First-principles data

With PBEsol on r2SCAN+rVV10 geometries, we obtain for a free-standing (001) film of 6 cation layers cut from brookite (Pbca) TiO2 (indexed on a 9.2 × 5.4 × 5.1 Å cell, with 1 × (O replaced by 2 F) on each face per 50 Å² cell) (remark: not checked against measurements) a surface energy per unit area (mean of both faces, relative to the crystal and free HF and H2O at 0 K) of 0.5 J/m2, a formation energy of the F-substituted slab from the clean slab and HF with loss of H2O, per O replaced by 2 F (negative if favourable) of -1.762 eV and an absolute vacuum-level difference between the two surfaces of 0.00 eV.
With PBEsol on r2SCAN+rVV10 geometries, we obtain for a free-standing (100) slab of antipolar orthorhombic (Pbca) HfO2 with 6 cation layers (indexed on a 10.0 × 5.2 × 5.0 Å cell, with 2 × (O replaced by NH) on each face per 26 Å² cell) (remark: not checked against measurements) a surface energy per unit area (mean of both faces, relative to the crystal and free NH3 and H2O at 0 K) of 2.9 J/m2, an E_rel w.r.t. bulk monoclinic P21/c, NH3(g) and H2O(g) at 0 K of 830.3 meV per cation, a polymorph energy of the bulk from which the slab was cut, measured from the monoclinic (P21/c) bulk of 42.3 meV per cation and a substitution energy relative to the clean slab, per O replaced by NH, with NH3 as reactant and H2O as by-product (negative if exothermic) of 0.765 eV.